DFT results

| crystal | symmetry | theory | remark | result |
|---|---|---|---|---|
| ZrWO4 | No. 141 | r²SCAN+U | without scattering by spins | lattice thermal conductivity along a at 300 K by the Boltzmann equation in r2SCAN+U 14.36 W/(m K); lattice thermal conductivity along b at 300 K by the Boltzmann equation in r2SCAN+U 14.36 W/(m K); lattice thermal conductivity along c at 300 K by the Boltzmann equation in r2SCAN+U 14.68 W/(m K); lattice thermal conductivity in its best direction at 300 K by the Boltzmann equation in r2SCAN+U 14.68 W/(m K); mean lattice thermal conductivity with one isotope of each element at 300 K by the Boltzmann equation in r2SCAN+U 14.53 W/(m K) |
| CuMg4O2(AsO4)2 | P-1 | r²SCAN+U | without scattering by spins | lattice thermal conductivity along a at 300 K by the Boltzmann equation in r2SCAN+U 7.22 W/(m K); lattice thermal conductivity along b at 300 K by the Boltzmann equation in r2SCAN+U 7.52 W/(m K); lattice thermal conductivity along c at 300 K by the Boltzmann equation in r2SCAN+U 6.57 W/(m K); lattice thermal conductivity in its best direction at 300 K by the Boltzmann equation in r2SCAN+U 8.69 W/(m K); mean lattice thermal conductivity with one isotope of each element at 300 K by the Boltzmann equation in r2SCAN+U 6.94 W/(m K) |
| Ca2V3O8 | No. 12 | r²SCAN+U+rVV10 | without scattering by spins | lattice thermal conductivity along a at 300 K by the Boltzmann equation in r2SCAN+U 6.09 W/(m K); lattice thermal conductivity along b at 300 K by the Boltzmann equation in r2SCAN+U 6.22 W/(m K); lattice thermal conductivity along c at 300 K by the Boltzmann equation in r2SCAN+U 6.98 W/(m K); mean lattice thermal conductivity with one isotope of each element at 300 K by the Boltzmann equation in r2SCAN+U 6.51 W/(m K); lattice thermal conductivity in its best direction at 300 K by the Boltzmann equation in r2SCAN+U 7.20 W/(m K) |
| CaCu2O3 | Cmmm | r²SCAN+U | without scattering by spins | lattice thermal conductivity along a at 300 K by the Boltzmann equation in r2SCAN+U 9.27 W/(m K); lattice thermal conductivity along b at 300 K by the Boltzmann equation in r2SCAN+U 7.00 W/(m K); lattice thermal conductivity along c at 300 K by the Boltzmann equation in r2SCAN+U 4.48 W/(m K); lattice thermal conductivity in its best direction at 300 K by the Boltzmann equation in r2SCAN+U 9.27 W/(m K); mean lattice thermal conductivity with one isotope of each element at 300 K by the Boltzmann equation in r2SCAN+U 6.96 W/(m K) |
| MnPd3O6 | No. 65 | r²SCAN+U | without scattering by spins | lattice thermal conductivity along a at 300 K by the Boltzmann equation in r2SCAN+U 23.05 W/(m K); lattice thermal conductivity along b at 300 K by the Boltzmann equation in r2SCAN+U 18.60 W/(m K); lattice thermal conductivity along c at 300 K by the Boltzmann equation in r2SCAN+U 28.54 W/(m K); lattice thermal conductivity in its best direction at 300 K by the Boltzmann equation in r2SCAN+U 28.54 W/(m K); mean lattice thermal conductivity with one isotope of each element at 300 K by the Boltzmann equation in r2SCAN+U 24.04 W/(m K) |
| monoclinic Gd2MoO6 | - | r²SCAN+U | without scattering by spins | lattice thermal conductivity along a at 300 K by the Boltzmann equation in r2SCAN+U 2.49 W/(m K); lattice thermal conductivity along b at 300 K by the Boltzmann equation in r2SCAN+U 2.32 W/(m K); lattice thermal conductivity along c at 300 K by the Boltzmann equation in r2SCAN+U 3.24 W/(m K); lattice thermal conductivity in its best direction at 300 K by the Boltzmann equation in r2SCAN+U 3.30 W/(m K); mean lattice thermal conductivity with one isotope of each element at 300 K by the Boltzmann equation in r2SCAN+U 2.71 W/(m K) |
| LiNiAsO4 | No. 74 | r²SCAN+U | without scattering by spins | lattice thermal conductivity along a at 300 K by the Boltzmann equation in r2SCAN+U 13.78 W/(m K); lattice thermal conductivity along b at 300 K by the Boltzmann equation in r2SCAN+U 8.90 W/(m K); lattice thermal conductivity along c at 300 K by the Boltzmann equation in r2SCAN+U 10.04 W/(m K); lattice thermal conductivity in its best direction at 300 K by the Boltzmann equation in r2SCAN+U 13.78 W/(m K); mean lattice thermal conductivity with one isotope of each element at 300 K by the Boltzmann equation in r2SCAN+U 11.03 W/(m K) |
| Fe2WO6 | No. 60 | r²SCAN+U | without scattering by spins | lattice thermal conductivity along a at 300 K by the Boltzmann equation in r2SCAN+U 4.87 W/(m K); lattice thermal conductivity along b at 300 K by the Boltzmann equation in r2SCAN+U 3.51 W/(m K); lattice thermal conductivity along c at 300 K by the Boltzmann equation in r2SCAN+U 6.21 W/(m K); lattice thermal conductivity in its best direction at 300 K by the Boltzmann equation in r2SCAN+U 6.21 W/(m K); mean lattice thermal conductivity with one isotope of each element at 300 K by the Boltzmann equation in r2SCAN+U 4.89 W/(m K) |
| BaCuO2(O2) | No. 2 | r²SCAN+U | without scattering by spins | lattice thermal conductivity along a at 300 K by the Boltzmann equation in r2SCAN+U 2.57 W/(m K); lattice thermal conductivity along b at 300 K by the Boltzmann equation in r2SCAN+U 2.76 W/(m K); lattice thermal conductivity along c at 300 K by the Boltzmann equation in r2SCAN+U 2.38 W/(m K); lattice thermal conductivity in its best direction at 300 K by the Boltzmann equation in r2SCAN+U 3.28 W/(m K); mean lattice thermal conductivity with one isotope of each element at 300 K by the Boltzmann equation in r2SCAN+U 2.66 W/(m K) |
| Ti3V2O9 | C2/c | r²SCAN+U | without scattering by spins | lattice thermal conductivity along a at 300 K by the Boltzmann equation in r2SCAN+U 6.61 W/(m K); lattice thermal conductivity along b at 300 K by the Boltzmann equation in r2SCAN+U 6.58 W/(m K); lattice thermal conductivity along c at 300 K by the Boltzmann equation in r2SCAN+U 6.62 W/(m K); lattice thermal conductivity in its best direction at 300 K by the Boltzmann equation in r2SCAN+U 6.93 W/(m K); mean lattice thermal conductivity with one isotope of each element at 300 K by the Boltzmann equation in r2SCAN+U 6.66 W/(m K) |
| Ba3Fe2TeO9 | P63mc | r²SCAN+U | without scattering by spins | lattice thermal conductivity along a at 300 K by the Boltzmann equation in r2SCAN+U 2.61 W/(m K); lattice thermal conductivity along b at 300 K by the Boltzmann equation in r2SCAN+U 2.61 W/(m K); lattice thermal conductivity along c at 300 K by the Boltzmann equation in r2SCAN+U 2.59 W/(m K); lattice thermal conductivity in its best direction at 300 K by the Boltzmann equation in r2SCAN+U 2.61 W/(m K); mean lattice thermal conductivity with one isotope of each element at 300 K by the Boltzmann equation in r2SCAN+U 2.62 W/(m K) |
| BaBi3Fe3TiO12 | No. 146 | r²SCAN+U | without scattering by spins | lattice thermal conductivity along a at 300 K by the Boltzmann equation in r2SCAN+U 1.84 W/(m K); lattice thermal conductivity along b at 300 K by the Boltzmann equation in r2SCAN+U 1.84 W/(m K); lattice thermal conductivity along c at 300 K by the Boltzmann equation in r2SCAN+U 2.03 W/(m K); lattice thermal conductivity in its best direction at 300 K by the Boltzmann equation in r2SCAN+U 2.03 W/(m K); mean lattice thermal conductivity with one isotope of each element at 300 K by the Boltzmann equation in r2SCAN+U 1.91 W/(m K) |
| BaMnTeO6 | No. 149 | r²SCAN+U | without scattering by spins | lattice thermal conductivity along a at 300 K by the Boltzmann equation in r2SCAN+U 9.80 W/(m K); lattice thermal conductivity along b at 300 K by the Boltzmann equation in r2SCAN+U 9.80 W/(m K); lattice thermal conductivity along c at 300 K by the Boltzmann equation in r2SCAN+U 4.71 W/(m K); lattice thermal conductivity in its best direction at 300 K by the Boltzmann equation in r2SCAN+U 9.80 W/(m K); mean lattice thermal conductivity with one isotope of each element at 300 K by the Boltzmann equation in r2SCAN+U 8.19 W/(m K) |
| manganese(II) titanate | No. 161 | r²SCAN+U | without scattering by spins | lattice thermal conductivity along a at 300 K by the Boltzmann equation in r2SCAN+U 7.61 W/(m K); lattice thermal conductivity along b at 300 K by the Boltzmann equation in r2SCAN+U 7.61 W/(m K); lattice thermal conductivity along c at 300 K by the Boltzmann equation in r2SCAN+U 7.40 W/(m K); lattice thermal conductivity in its best direction at 300 K by the Boltzmann equation in r2SCAN+U 7.61 W/(m K); mean lattice thermal conductivity with one isotope of each element at 300 K by the Boltzmann equation in r2SCAN+U 7.55 W/(m K) |
| Ag2CuFeO4 | P2/m | r²SCAN+U | without scattering by spins | lattice thermal conductivity along a at 300 K by the Boltzmann equation in r2SCAN+U 17.22 W/(m K); lattice thermal conductivity along b at 300 K by the Boltzmann equation in r2SCAN+U 17.19 W/(m K); lattice thermal conductivity along c at 300 K by the Boltzmann equation in r2SCAN+U 29.49 W/(m K); lattice thermal conductivity in its best direction at 300 K by the Boltzmann equation in r2SCAN+U 30.59 W/(m K); mean lattice thermal conductivity with one isotope of each element at 300 K by the Boltzmann equation in r2SCAN+U 21.93 W/(m K) |
| double perovskite strontium nickel molybdate | No. 87 | r²SCAN+U | without scattering by spins | lattice thermal conductivity along a at 300 K by the Boltzmann equation in r2SCAN+U 2.43 W/(m K); lattice thermal conductivity along b at 300 K by the Boltzmann equation in r2SCAN+U 2.43 W/(m K); lattice thermal conductivity along c at 300 K by the Boltzmann equation in r2SCAN+U 2.82 W/(m K); lattice thermal conductivity in its best direction at 300 K by the Boltzmann equation in r2SCAN+U 2.82 W/(m K); mean lattice thermal conductivity with one isotope of each element at 300 K by the Boltzmann equation in r2SCAN+U 2.57 W/(m K) |
| γ-copper(II) molybdate | - | r²SCAN+U | without scattering by spins | lattice thermal conductivity along a at 300 K by the Boltzmann equation in r2SCAN+U 3.76 W/(m K); lattice thermal conductivity along b at 300 K by the Boltzmann equation in r2SCAN+U 2.03 W/(m K); lattice thermal conductivity along c at 300 K by the Boltzmann equation in r2SCAN+U 2.63 W/(m K); lattice thermal conductivity in its best direction at 300 K by the Boltzmann equation in r2SCAN+U 3.98 W/(m K); mean lattice thermal conductivity with one isotope of each element at 300 K by the Boltzmann equation in r2SCAN+U 3.02 W/(m K) |
| Mg30ZnNiO32 | No. 123 | r²SCAN+U | without scattering by spins | lattice thermal conductivity along a at 300 K by the Boltzmann equation in r2SCAN+U 30.68 W/(m K); lattice thermal conductivity along b at 300 K by the Boltzmann equation in r2SCAN+U 30.68 W/(m K); lattice thermal conductivity along c at 300 K by the Boltzmann equation in r2SCAN+U 31.24 W/(m K); lattice thermal conductivity in its best direction at 300 K by the Boltzmann equation in r2SCAN+U 31.24 W/(m K); mean lattice thermal conductivity with one isotope of each element at 300 K by the Boltzmann equation in r2SCAN+U 32.27 W/(m K) |
| MgMo2O4 | No. 227 | r²SCAN+U | without scattering by spins | lattice thermal conductivity along a at 300 K by the Boltzmann equation in r2SCAN+U 30.16 W/(m K); lattice thermal conductivity along b at 300 K by the Boltzmann equation in r2SCAN+U 30.16 W/(m K); lattice thermal conductivity along c at 300 K by the Boltzmann equation in r2SCAN+U 30.16 W/(m K); lattice thermal conductivity in its best direction at 300 K by the Boltzmann equation in r2SCAN+U 30.16 W/(m K); mean lattice thermal conductivity with one isotope of each element at 300 K by the Boltzmann equation in r2SCAN+U 32.59 W/(m K) |
| Ca2AlCrO5 | No. 46 | r²SCAN+U | without scattering by spins | lattice thermal conductivity along a at 300 K by the Boltzmann equation in r2SCAN+U 4.49 W/(m K); lattice thermal conductivity along b at 300 K by the Boltzmann equation in r2SCAN+U 5.19 W/(m K); lattice thermal conductivity along c at 300 K by the Boltzmann equation in r2SCAN+U 5.26 W/(m K); lattice thermal conductivity in its best direction at 300 K by the Boltzmann equation in r2SCAN+U 5.26 W/(m K); mean lattice thermal conductivity with one isotope of each element at 300 K by the Boltzmann equation in r2SCAN+U 5.00 W/(m K) |
| MgV5O12 | No. 1 | r²SCAN+U | without scattering by spins | lattice thermal conductivity along a at 300 K by the Boltzmann equation in r2SCAN+U 2.69 W/(m K); lattice thermal conductivity along b at 300 K by the Boltzmann equation in r2SCAN+U 2.02 W/(m K); lattice thermal conductivity along c at 300 K by the Boltzmann equation in r2SCAN+U 2.07 W/(m K); lattice thermal conductivity in its best direction at 300 K by the Boltzmann equation in r2SCAN+U 2.75 W/(m K); mean lattice thermal conductivity with one isotope of each element at 300 K by the Boltzmann equation in r2SCAN+U 2.20 W/(m K) |
| strontium metavanadate | No. 62 | r²SCAN+U | - | lattice thermal conductivity along a at 300 K by the Boltzmann equation in r2SCAN+U 2.30 W/(m K); lattice thermal conductivity along b at 300 K by the Boltzmann equation in r2SCAN+U 6.58 W/(m K); lattice thermal conductivity along c at 300 K by the Boltzmann equation in r2SCAN+U 1.75 W/(m K); lattice thermal conductivity in its best direction at 300 K by the Boltzmann equation in r2SCAN+U 6.58 W/(m K); free path beyond which half of the heat is carried at 300 K by the Boltzmann equation in r2SCAN+U 11.9 nm; mean lattice thermal conductivity with one isotope of each element at 300 K by the Boltzmann equation in r2SCAN+U 3.56 W/(m K) |
| BaCu2O3 | No. 65 | r²SCAN+U | without scattering by spins | lattice thermal conductivity along a at 300 K by the Boltzmann equation in r2SCAN+U 9.15 W/(m K); lattice thermal conductivity along b at 300 K by the Boltzmann equation in r2SCAN+U 7.44 W/(m K); lattice thermal conductivity along c at 300 K by the Boltzmann equation in r2SCAN+U 3.73 W/(m K); lattice thermal conductivity in its best direction at 300 K by the Boltzmann equation in r2SCAN+U 9.15 W/(m K); mean lattice thermal conductivity with one isotope of each element at 300 K by the Boltzmann equation in r2SCAN+U 6.81 W/(m K) |
| Rb5GdMo4O16 | No. 10 | r²SCAN+U | without scattering by spins | lattice thermal conductivity along a at 300 K by the Boltzmann equation in r2SCAN+U 0.65 W/(m K); lattice thermal conductivity along b at 300 K by the Boltzmann equation in r2SCAN+U 0.70 W/(m K); lattice thermal conductivity along c at 300 K by the Boltzmann equation in r2SCAN+U 0.72 W/(m K); lattice thermal conductivity in its best direction at 300 K by the Boltzmann equation in r2SCAN+U 0.72 W/(m K); mean lattice thermal conductivity with one isotope of each element at 300 K by the Boltzmann equation in r2SCAN+U 0.69 W/(m K) |